With r²SCAN, we obtain for a free-standing (111) nanofilm (thickness 1.16 nm) of TaC in Fm-3m, #225 (9 atomic planes thick, tantalum outermost on each side) a separation of atomic planes 1 and 2 from the top after relaxation of 1.105 Å, a separation of atomic planes 2 and 3 from the top after relaxation of 1.325 Å and a separation of atomic planes 3 and 4 from the top after relaxation of 1.318 Å.
Calculations on a free-standing (111) nanofilm (thickness 1.19 nm) of Ag in Fm-3m, #225 (5-atomic-layer slab, ordered H adsorption on the top side at a coverage of 6.9 × 10¹⁴ atoms/cm²) with r²SCAN (remark: the adsorbed layer is unstable against desorbing as molecules) yield a separation of atomic planes 1 and 2 from the top after relaxation of 2.414 Å, a separation of atomic planes 2 and 3 from the top after relaxation of 2.373 Å and a separation of atomic planes 3 and 4 from the top after relaxation of 2.364 Å.